Computed values

Q: What does DFT-HSE06 give for Y on the Zr site neighboring Y on the Zr site in ordered Hf<sub>0.5</sub>Zr<sub>0.5</sub>O<sub>2</sub> (Pc) (polar orthorhombic phase, Hf and Zr in alternate (001) planes, charge -1, spin 1/2, about C1 symmetry, nucleus: Hf with 7 O at 2.05 to 2.21 Å, 2.17 Å from the atom with the most spin) (remark: this charge is never the stable one; the isotropic part lacks core polarization)?
A: The isotropic hyperfine coupling constant of ¹⁷⁷Hf is -19.6 MHz and the ¹⁷⁷Hf dipolar HFC A<sub>dip</sub> (A∥ = A<sub>iso</sub> + 2A_dip) is 0.66 MHz.

Q: What does HSE06+D3(BJ) give for the V_S + 2F defect close to the a-HfO<sub>2</sub>/1L-MoS<sub>2</sub> interface (located in the single layer of MoS<sub>2</sub>, 1.5 Å off interface #1) (remark: one site in one model; not checked against measurements)?
A: The E<sub>b</sub> relative to 2 free F atoms (positive if bound), at fixed charge q = 0 is 8.47 eV, the E<sub>b</sub> relative to 2 free F atoms (positive if bound), at fixed charge q = -2 is 8.34 eV, the binding energy (positive if bound) relative to 2 free F atoms (Fermi level at mid-gap of monolayer MoS2) is 8.47 eV and the binding energy (positive if bound) relative to 2 free F atoms (Fermi level at the CBM of monolayer MoS2) is 8.35 eV.